Computed values

tantalum vanadium nitride TaV2N [C2/m, No. 12], (001) facet, 8.4 Å film by PBEsol -> DOS within ~0.2 eV of EF 0.793 states/eV per atom, spin polarization around the Fermi energy -8.31 %
silver manganese selenide AgMnSe2 [P-3m1, No. 164], (11-20) facet, 3.8 Å film by r2SCAN+rVV10 (remark: doubtful) -> DOS within ~0.2 eV of EF 0.647 states/eV per atom
SeSnTe [C2/m, No. 12] by PBEsol -> DOS within ~0.2 eV of EF 0.442 states/eV per atom
intermetallic NiAu5, (100)-oriented film, about 13 Å thick ({100} on the underlying tetragonal axes) by MGGAC -> DOS within ~0.2 eV of EF 0.450 states/eV per atom
Hf5TiN5 [C2/m], (100) surface, 9.4 Å film by PBEsol -> DOS within ~0.2 eV of EF 0.526 states/eV per atom
Ba2GaSn6 [Fm-3m], (110) surface, 10.8 Å film by optB88-vdW -> DOS within ~0.2 eV of EF 0.595 states/eV per atom
intermetallic NbNiAl2 [P4/mmm, No. 123] by HSE06 -> DOS within ~0.2 eV of EF 0.292 states/eV per atom, mean Fermi velocity ⟨vF⟩ 5.649 10⁵ m/s
BaPdSi3 [I4mm] by LDA -> DOS within ~0.2 eV of EF 0.383 states/eV per atom
Zr5MoRh4 [P4/mmm], (110) surface, 7.0 Å film by HSE06 -> DOS within ~0.2 eV of EF 0.528 states/eV per atom
Ba2RhPdGa [P4/nmm], (101) surface, 8.5 Å film by HSE06 -> DOS within ~0.2 eV of EF 0.448 states/eV per atom
intermetallic CaIn2Ga2 [I4/mmm, No. 139], (100) facet, 9.1 Å film by HSE06 -> DOS within ~0.2 eV of EF 0.365 states/eV per atom
NbPtGe [Pnma], (010) surface, 9.8 Å film by r2SCAN -> DOS within ~0.2 eV of EF 0.662 states/eV per atom
barium nitride Ba2N [R-3m, No. 166] by HSE06 -> DOS within ~0.2 eV of EF 0.373 states/eV per atom, mean Fermi velocity ⟨vF⟩ 4.238 10⁵ m/s
Ni2Al2Se5 [P-3m1], sheet, 1 layer by r2SCAN+rVV10 (remark: not the ground state; doubtful) -> DOS within ~0.2 eV of EF 0.382 states/eV per atom
V3SiC [Cmcm], (110) surface, 8.6 Å film by HSE06 -> DOS within ~0.2 eV of EF 0.422 states/eV per atom
intermetallic MgIn3Sn2 [Cmmm, No. 65], (010) facet, 21.4 Å film by r2SCAN+SOC (remark: doubtful) -> DOS within ~0.2 eV of EF 0.392 states/eV per atom
intermetallic LaYAgCu [P4mm, No. 99] by PBEsol -> DOS within ~0.2 eV of EF 0.896 states/eV per atom, Voigt–Reuss–Hill shear modulus 21.98 GPa, E_Hill 59.41 GPa, elastic tensor component C11 82.19 GPa, elastic tensor component C12 56.78 GPa, elastic tensor component C13 57.29 GPa
intermetallic Sr3Ca4 [I4/mmm, No. 139], (101) facet, 9.0 Å film by HSE06 -> DOS within ~0.2 eV of EF 1.111 states/eV per atom
intermetallic MnPt2Ni9 [P-3m1, No. 164], (0001) facet, 6.2 Å film by PBEsol+SOC -> DOS within ~0.2 eV of EF 1.514 states/eV per atom, largest single-site spin moment (m_max) 3.406 μ_B, largest absolute orbital contribution to an atom's magnetic moment 0.078 μ_B
intermetallic Cu3Sn, (0001)-oriented film, about 8 Å thick, with In for the outermost Sn by LDA -> DOS within ~0.2 eV of EF 0.444 states/eV per atom
AuC2Nb4Si [P-6m2, No. 187] by HSE06 -> DOS within ~0.2 eV of EF 0.355 states/eV per atom
Hf2S [P63/mmc], (10-11) surface, 5.6 Å film by r2SCAN -> DOS within ~0.2 eV of EF 0.914 states/eV per atom
Sc4CNO2 [I4/mmm], (100) surface, 11.2 Å film by vdW-DF-C09 -> DOS within ~0.2 eV of EF 0.163 states/eV per atom
intermetallic Ir3Co4 [R-3m, No. 166] by r2SCAN -> DOS within ~0.2 eV of EF 1.017 states/eV per atom, spin polarization around the Fermi energy -43.67 %, largest single-site spin moment (m_max) 2.077 μ_B